formula, symmetry, case, functional, result
NiY5S4, I4/m, -, vdW-DF3-opt2, DOS within ~0.2 eV of EF 0.628 states/eV per atom
HgO, Pnma, on the lattice of SnO, DFT (LDA), DOS within ~0.4 eV of EF 0.213 states/eV per atom